Calculated properties

BLYP run on Ta3Zr3CN2 (P3m1) finished: volume = 15.5 Å³/atom
PET-MAD-S 1.6+D3(BJ) (machine-learned potential) run on potassium copper fluoride (KCuF2) (I-42d) finished: volume = 15.1 Å³/atom